ωB97X-D3(BJ) run on product complex for the gas-phase protonolysis reaction GaF₃ + HCl → GaClF₂ + HF, total electron spin 0 finished: interatomic distance R(Ga-F) for the bond cleaved during the reaction = 2.15 Å, Mayer bond order of the Ga–F bond broken in the reaction = 0.30, interatomic distance R(H-Cl) for the bond cleaved during the reaction = 3.77 Å, Mayer bond order of the H–Cl bond broken in the reaction = 0.00, r(Ga–Cl) for the bond made in the reaction = 2.10 Å, MBO(Ga–Cl) for the bond formed during the reaction = 1.19
ωB97X-D3(BJ) run on gaseous GaF(OH)⁻, singlet, anion of: fluoro(hydroxo)gallium finished: distance between Ga and F = 1.903 Å, distance between Ga and O = 1.898 Å, F–Ga–O interatomic angle = 94 degrees
ωB97X-D3(BJ) run on the reactant complex of the gas-phase protolysis GaF3 + N2H4 → Ga(NH2NH)F2 + HF, singlet finished: interatomic distance R(Ga-F) for the bond cleaved during the reaction = 1.77 Å, Mayer bond order of the Ga–F bond broken in the reaction = 0.92, interatomic distance R(H-N) for the bond cleaved during the reaction = 1.02 Å, Mayer bond order of the H–N bond broken in the reaction = 0.98, r(Ga–N) for the bond made in the reaction = 2.05 Å, MBO(Ga–N) for the bond formed during the reaction = 0.59
ωB97X-D3(BJ) run on gaseous GaF2Cl, name: chlorodifluorogallium finished: Ga(center)–F(ligand) distance = 1.733 Å, distance between Ga and Cl = 2.093 Å, Cl–Ga–F interatomic angle = 122 degrees, angle F-Ga-F = 117 degrees
ωB97X-D3(BJ) run on gaseous GaFI⁺, singlet, cation of: fluoroiodogallium finished: distance between Ga and F = 1.681 Å, distance between Ga and I = 2.331 Å, F–Ga–I interatomic angle = 180 degrees
ωB97X-D3(BJ) run on gaseous GaFBr2⁺, doublet, cation of: dibromofluorogallium finished: distance between Ga and F = 1.693 Å, Ga(center)–Br(ligand) distance = 2.285 Å, angle Br-Ga-Br = 82 degrees, Br–Ga–F interatomic angle = 139 degrees
ωB97X-D3(BJ) run on pre-reaction complex of the gas-phase insertion GaF₃ + SiCl₂ → Ga(SiCl₂F)F₂, total electron spin 0 finished: interatomic distance R(Ga-F) for the bond cleaved during the reaction = 1.97 Å, Mayer bond order of the Ga–F bond broken in the reaction = 0.42, r(Ga–Si) for the bond made in the reaction = 3.09 Å, MBO(Ga–Si) for the bond formed during the reaction = 0.03, r(Si–F) for the bond made in the reaction = 1.78 Å, MBO(Si–F) for the bond formed during the reaction = 0.69
ωB97X-D3(BJ) run on the gas-phase protolysis GaF3 + HCl → GaClF2 + HF finished: Ga–F bond distance (reacting bond, first reactant) = 1.73 Å, MBO(Ga–F) for the reacting bond in the first reactant = 1.06, first reactant's Hirshfeld charge on gallium = 0.83 e, length of the hydrogen–chlorine bond that reacts in the second reactant = 1.28 Å, second-reactant Mayer bond order for the H–Cl bond that undergoes reaction = 0.99
ωB97X-D3(BJ) run on protonolysis reaction GaF₃(g) + HCOOH(g) → Ga(HCOO)F₂(g) + HF(g) finished: Ga–F bond distance (reacting bond, first reactant) = 1.73 Å, MBO(Ga–F) for the reacting bond in the first reactant = 1.06, first reactant's Hirshfeld charge on gallium = 0.83 e, length of the hydrogen–oxygen bond that reacts in the second reactant = 0.97 Å, second-reactant Mayer bond order for the H–O bond that undergoes reaction = 0.95
ωB97X-D3(BJ) run on gaseous GaF2Br⁺, doublet, cation of: bromodifluorogallium finished: Ga(center)–F(ligand) distance = 1.694 Å, distance between Ga and Br = 2.461 Å, smallest angle between Ga–Br and Ga–F bonds at the same Ga atom = 105 degrees, largest Br–Ga–F bond angle = 106 degrees, angle F-Ga-F = 149 degrees
ωB97X-D3(BJ) run on gaseous GaFBr2, name: dibromofluorogallium finished: distance between Ga and F = 1.741 Å, Ga(center)–Br(ligand) distance = 2.241 Å, angle Br-Ga-Br = 124 degrees, Br–Ga–F interatomic angle = 118 degrees
ωB97X-D3(BJ) run on insertion channel of the gas-phase SiH₂ + GaF₃ reaction leading to Ga(SiH₂F)F₂ finished: r(Ga···F) in the product (cleaved bond) = 3.27 Å, MBO of the broken Ga–F bond in the product = 0.00, new Ga–Si bond length in the product = 2.39 Å, Mayer bond order of the product's new gallium–silicon bond = 0.94, new Si–F bond length in the product = 1.60 Å, Mayer bond order of the product's new silicon–fluorine bond = 1.09